crystal	functional	remark	ΔE of reaction with adsorbates at infinite separation [eV]
the reaction RuH2(PF3)2* → RuH2(PF3)* + PF3* on Ru(0001)	RPBE//rev-vdW-DF2	this method puts whole depositions too far uphill; a ligand is bound by another atom than usual	-0.19
*MoF2 → *MoF + *F over Mo(110)	optB88-vdW//rev-vdW-DF2	this method puts whole depositions too far uphill	0.30